Computed values

InGaSb2 (No. 156), biaxial ε_∥ = +2%, (0001) plane by PET-OMat-S+D3(BJ) (machine-learned potential) -> lowest q = 0 optical phonon frequency ν_opt (minus sign if imaginary) 29.01 cm-1
ZrTaInC (No. 187) by PET-OMat-S (machine-learned potential) -> lowest q = 0 optical phonon frequency ν_opt (minus sign if imaginary) 52.77 cm-1
lithium metathioborate (LiBS2) (No. 156) by LDA -> lowest q = 0 optical phonon frequency ν_opt (minus sign if imaginary) 122.7 cm-1, average electronic part of the relative permittivity 6.389, long-wavelength index of refraction (isotropic average) 2.528
MgIn2S2Se2 (No. 5) by PET-OMat-S (machine-learned potential) -> lowest q = 0 optical phonon frequency ν_opt (minus sign if imaginary) 68.24 cm-1
AgPO3 (Fd-3m) by r²SCAN -> lowest q = 0 optical phonon frequency ν_opt (minus sign if imaginary) -64.68 cm-1
TaNbRu2 (No. 139) by PET-MAD-S 1.6 (machine-learned potential) (remark: doubtful: it relaxed to a cell whose proportions differ from the given one's by over 8%) -> lowest q = 0 optical phonon frequency ν_opt (minus sign if imaginary) 155.6 cm-1
BiTeI, sheet by MACE-MPA-0 (machine-learned potential) -> lowest q = 0 optical phonon frequency ν_opt (minus sign if imaginary) 64.37 cm-1
potassium niobate (KNbO3) (No. 221), biaxial ε_∥ = -0.75%, (110) plane by PBE -> lowest q = 0 optical phonon frequency ν_opt (minus sign if imaginary) -227.3 cm-1
ZrVN2 (No. 166) by PET-OMAD-S (machine-learned potential) -> lowest q = 0 optical phonon frequency ν_opt (minus sign if imaginary) 84.51 cm-1
hafnium diselenide (HfSe2), free-standing 2D crystal by PBE -> lowest q = 0 optical phonon frequency ν_opt (minus sign if imaginary) 89.39 cm-1
CdZn3S3Se (No. 160) by Stillinger-Weber (force field) -> lowest q = 0 optical phonon frequency ν_opt (minus sign if imaginary) 124.8 cm-1
Ti2N2FBr (No. 25) by PBE+D3(BJ) -> lowest q = 0 optical phonon frequency ν_opt (minus sign if imaginary) -132.4 cm-1